First-principles data

| crystal | case | theory | remark | result |
|---|---|---|---|---|
| a-InGaZnO4 (low density, 5.24 g/cc) | Ga atom (bonded to 4 O; 3.78 Å from the defect) at an O vacancy holding one H (charge -1; as H on metal; the missing O was bonded to 1 In and 2 Zn; nearest metals In at 1.7 Å, Zn at 1.8 Å, Zn at 1.9 Å, Zn at 2.5 Å and Zn at 3.2 Å) | r²SCAN | such values missed their lab check; a learned potential made the glass; metals trap two of the electrons, and in HSE06 such forms are almost never as stable as charge +1 | nuclear quadrupole coupling constant C_Q of ⁷¹Ga 14.2 MHz; quadrupole asymmetry parameter η 0.68 |
| a-Si3N4 with an areal density of 4.3 per nm² for NH2 and 4.3 per nm² for NH | reaction Mo(PhEt)2 → Mo(PhEt)* + PhEt (Mo(PhEt)2 = bis(ethylbenzene)molybdenum), 1.16 nm² cell, gas at 10 Pa | transition-state theory on rev-vdW-DF2//r²SCAN+rVV10 | this method missed its lab check on sticking probabilities; a lower path may exist; a structure isn't fully relaxed; an upper limit; crowded by its periodic images; from a constrained structure, not a true saddle; its edge-sharing tetrahedra may be unusually reactive; one patch of a glass that a learned potential made; the slab has a lower form; with estimated vibrations | log10 of the net rate per site in s⁻¹ at 150 °C, for this reaction in the absence of competing ones -15.1; log10 of the net rate per site in s⁻¹ at 250 °C, for this reaction in the absence of competing ones -12.8; log10 of the net rate per site in s⁻¹ at 350 °C, for this reaction in the absence of competing ones -11.2; log10 of the net rate per site in s⁻¹ at 450 °C, for this reaction in the absence of competing ones -10.0 |
| pristine Mo(110) | C atom (bonded to 2 C and S, and to Mo of the surface) of intact adsorbed PhSH, coverage 0.89 per nm² | PBEsol ΔSCF on r²SCAN+rVV10 geometries | not checked against measurements; at best metastable, as a reacted form is lower | core-level C 1s binding-energy shift (relative to C bonded to 2 C and S in gaseous PhSH, after adding the adsorbate-free surface's work function) -1.63 eV |
| otherwise H-passivated (110) surface of Si | band of the scissor of AsH2 bonded to Si (one mode per cell) at the reacting site after the step AsH3(g) → AsH2* + H* (at two bonded surface atoms (bare Si and bare Si)), 1.3 nm² cell | rev-vdW-DF2 | not checked against measurements; the product may have lower forms | IR band intensity per simulation cell (electric field along the surface normal) 0.0 km/mol |
| m-HfO2(-111), clean surface | etch step *Hf + *OH + HCl(g) → *Hf-Cl + H2O(g) (HCl turning OH into H2O; once the site has reacted with 1 HCl), 1.31 nm² cell | transition-state theory on HSE06-D3(BJ)//r²SCAN+rVV10 | not checked against measurements; a barrierless path may exist; the products lie above the transition state | log10(rate/s⁻¹) per free site, from the gas at 1 Torr and 600 °C 4.7; log10 of the first-order rate constant in s⁻¹ for reaction of the adsorbed reactant at 25 °C 10.2; log10 of the first-order rate constant in s⁻¹ for reaction of the adsorbed reactant at 250 °C 11.1; log10 of the first-order rate constant in s⁻¹ for reaction of the adsorbed reactant at 600 °C 11.6 |
| reaction Al(CH3CH(CH2)CH3)2(N(CH3)2)* → Al(CH3CH(CH2)CH3)(N(CH3)2)* + CH3CH(CH2)CH3* on Al/Sc-terminated Al3Sc(111) | - | r²SCAN+rVV10//rev-vdW-DF2 | this method puts whole depositions too far uphill | reaction energy at infinite separation of the adsorbed species -0.19 eV |
| EtSH adsorbed on α-cristobalite SiO2(101) with 2.4 OSiMe3 and 2.4 OH per nm² | coverage 0.61 per nm², intact | RPA+rSE@PBEsol//r²SCAN+rVV10 | not checked against measurements; one of several forms of this termination | adsorption energy, negative when adsorption is favourable -0.50 eV |
| the reaction Ti(HCl)(NH)Cl2* → Ti(NH)Cl2* + HCl* on N/Ti-terminated TiN(100) | - | harmonic transition-state theory on optB88-vdW//rev-vdW-DF2 | the same calculation in rev-vdW-DF2 missed its lab check on barriers; freeing the products takes more than this barrier; a reactant or product has no intact minimum | log10(k1/s⁻¹), forward step, T = 200 °C 11.8; log10(k1/s⁻¹), forward step, T = 300 °C 12.1; log10(k1/s⁻¹), forward step, T = 400 °C 12.2 |
| reaction RhCp(CO)2* → Rh(CO)2* + (Cp)* on Rh(111) precovered with 1.9 (Cp) per nm² | 1.57 nm² cell | rev-vdW-DF2 | DFT didn't follow the whole path | Rh–C distance in the transition state, breaking bond 2.60 Å; magnitude of the imaginary vibrational wavenumber at the saddle point, slab kept rigid 77 cm⁻¹; net Bader charge of the adsorbate at the transition state -0.74 e; ΔZPE‡ (forward) -0.09 eV |
| Ru(0001) precovered with 1/4 ML O in hcp hollow sites (2×2) after adsorption of 11.9 F atoms per nm² | reaction F(g) → F(surface), 1.01 nm² cell | rev-vdW-DF2//r²SCAN+rVV10 | r2SCAN+rVV10 missed its lab check; a rebuilt layer, which a real surface needn't reach | coverage-averaged reaction energy, 0 → this coverage -3.75 eV |
| OH-terminated amorphous Al2O3 (7.2 OH nm⁻²) | surface Al atom (bonded to 4 O, and to O of the adsorbate; 3.2 Å below the adsorbate-free surface's top heavy atom; one of 2 alike) beside reacted MeCHO (bonded to the surface, from which H2O came loose), coverage 0.90 per nm² | HSE06 ΔSCF on r²SCAN+rVV10 geometries | one small patch, and a learned potential made the glass; the surface is metastable, as it has a lower form; its calibration, in a metal, may not carry over; other products may be lower | aluminum 2p3/2 ionisation energy referred to the adsorbate-free surface's vacuum level after calibration against a single measured line 79.70 eV |
| a-InGaZnO (In:Ga:Zn = 5:1:3) | O atom (bonded to 3 In and 1 Zn at 1.94 to 2.23 Å), defect-free, quenched sample 4 | r²SCAN with semicore states | such values missed their lab check; a learned potential made the glass | NQCC C_Q for ¹⁷O -2.07 MHz |